{"formula": "Ba6O5F", "sg": "C2/m", "case": "(010) surface, 17.4 Å film", "xc": "vdW-DF3-opt2", "remark": "doubtful: it includes the strain energy of another functional's geometry", "surface energy σ [J m-2]": 1.0}
{"formula": "NiPtFe4", "sg": "Pmmm, #47", "case": "(110) face, 6.2-Å-thick slab", "xc": "GGA-PBEsol", "remark": "doubtful", "surface energy σ [J m-2]": 2.3}
{"formula": "CaSn2Te3", "sg": "P-3m1", "case": "(11-20) surface, 4.5 Å film", "xc": "MACE-MPA-0 (machine-learned potential)", "surface energy σ [J m-2]": 0.2}
{"formula": "SrZnBiSb", "sg": "I4/mmm", "case": "(100) surface, 9.0 Å film", "xc": "GGA-PBEsol", "surface energy σ [J m-2]": 0.5}
{"formula": "hexagonal perovskite CoRbCl3", "sg": "P63/mmc, #194", "case": "(11-20) face, 10.4-Å-thick slab", "xc": "r²SCAN+rVV10", "remark": "doubtful: it includes the strain energy of another functional's geometry", "surface energy σ [J m-2]": 0.2}
{"formula": "Al8Ti", "sg": "I4/mmm, #139", "case": "(001) face, 5.8-Å-thick slab", "xc": "PET-MAD-S 1.6 (machine-learned potential)", "surface energy σ [J m-2]": 1.3}
{"formula": "RuTa3", "sg": "Fm-3m, #225", "case": "(110) face, 6.8-Å-thick slab", "xc": "r²SCAN+SOC", "remark": "doubtful: it includes the strain energy of another functional's geometry", "surface energy σ [J m-2]": 2.8}
{"formula": "ZnRh2Ba", "sg": "R3m, #160", "case": "(11-20) face, 8.7-Å-thick slab", "xc": "HISS+SOC", "remark": "doubtful: it includes the strain energy of another functional's geometry", "surface energy σ [J m-2]": 1.1}
{"formula": "AlPt5", "sg": "P4/mmm, #123", "case": "(110) face, 7.9-Å-thick slab", "xc": "GGA-PBEsol", "surface energy σ [J m-2]": 2.0}
{"formula": "K2RbP", "sg": "Fm-3m, #225", "case": "(110) face, 16.8-Å-thick slab", "xc": "r²SCAN+SOC", "surface energy σ [J m-2]": 0.3}
{"formula": "Ta6WMo", "sg": "I4/mmm", "case": "(100) surface, 6.9 Å film", "xc": "SevenNet-l3i5 (machine-learned potential)", "surface energy σ [J m-2]": 2.0}
{"formula": "rh-In2O3", "case": "(0001) face, 4.9-Å-thick slab", "xc": "HSE", "surface energy σ [J m-2]": 1.3}
{"formula": "RuRh2Pd", "sg": "P4/mmm", "case": "(110) surface, 3.8 Å film", "xc": "optB88-vdW", "remark": "doubtful: it includes the strain energy of another functional's geometry", "surface energy σ [J m-2]": 2.6}
{"formula": "Zn2Cu2PdTi2", "sg": "R-3m, #166", "case": "(10-11) face, 10.8-Å-thick slab", "xc": "PET-OMat-S (machine-learned potential)", "surface energy σ [J m-2]": 1.9}
{"formula": "In2Ti", "sg": "Cmmm, #65", "case": "(010) face, 13.1-Å-thick slab", "xc": "r²SCAN", "surface energy σ [J m-2]": 1.0}
{"formula": "Hf2ZnIn", "sg": "P4/mmm", "case": "(110) surface, 10.7 Å film", "xc": "PET-OMAD-S (machine-learned potential)", "surface energy σ [J m-2]": 1.6}
{"formula": "InNiRhMg", "sg": "F-43m, #216", "case": "(110) face, 8.8-Å-thick slab", "xc": "HSE", "remark": "doubtful: it includes the strain energy of another functional's geometry", "surface energy σ [J m-2]": 1.4}
{"formula": "Y6GeTe3Se2", "sg": "C2/m", "case": "(010) surface, 18.6 Å film", "xc": "HSE", "remark": "doubtful: it includes the strain energy of another functional's geometry", "surface energy σ [J m-2]": 0.8}
{"formula": "InPtY2", "sg": "P4/mmm, #123", "case": "(110) face, 12.5-Å-thick slab", "xc": "r²SCAN+SOC", "surface energy σ [J m-2]": 1.0}
{"formula": "NbScN2", "sg": "P63/mmc, #194", "case": "(11-20) face, 6.1-Å-thick slab", "xc": "mBEEF", "remark": "doubtful: it includes the strain energy of another functional's geometry", "surface energy σ [J m-2]": 2.8}
{"formula": "AlInZr2", "sg": "I-4m2, #119", "case": "(100) face, 8.3-Å-thick slab", "xc": "HSE12s", "remark": "doubtful: it includes the strain energy of another functional's geometry", "surface energy σ [J m-2]": 1.7}
{"formula": "AlZnTi2", "sg": "P4/mmm, #123", "case": "(110) face, 3.9-Å-thick slab", "xc": "MS1", "remark": "doubtful: it includes the strain energy of another functional's geometry", "surface energy σ [J m-2]": 1.8}
{"formula": "Pb2Sn2S3Se", "sg": "R-3m", "case": "(10-10) surface, 4.8 Å film", "xc": "SOGGA", "remark": "doubtful: it includes the strain energy of another functional's geometry", "surface energy σ [J m-2]": 0.3}
{"formula": "Ru2MnAs", "sg": "Fm-3m, #225", "case": "(110) face, 8.4-Å-thick slab", "xc": "WC", "remark": "doubtful: it includes the strain energy of another functional's geometry", "surface energy σ [J m-2]": 1.6}